DFT results

Within DFT (PBEsol), SrCoAl6 (space group P4/mmm) is found to have a resistivity at 300 K of 14.0 μΩ cm.
Ti4WIr3 (space group I4/mmm) was studied in r2SCAN meta-GGA, where its resistivity at 300 K equals 32.3 μΩ cm.